First-principles data

RbMnVBr6 [No. 149]; r2SCAN; unit-cell parameter a 6.762 angstrom; lattice parameter c 7.744 angstrom
Sc3HfTi4N8 [No. 12]; SevenNet-0 (machine-learned potential); isotropic aggregate VS 4.373 km/s; Debye temperature (elastic) 661.9 K
D019 MoIr3; LDA; density of states within about 0.4 eV of the Fermi energy 0.639 states/eV per atom
Ni3Cu2Ga [No. 65]; PBEsol; density of states within about 0.2 eV of the Fermi energy 0.572 states/eV per atom; GH 69.60 GPa; Hill Young's modulus EH 186.5 GPa; Poisson's ratio νH in the Hill approximation 0.340; longitudinal sound velocity vl (polycrystalline) 5.553 km/s; isotropic aggregate VS 2.734 km/s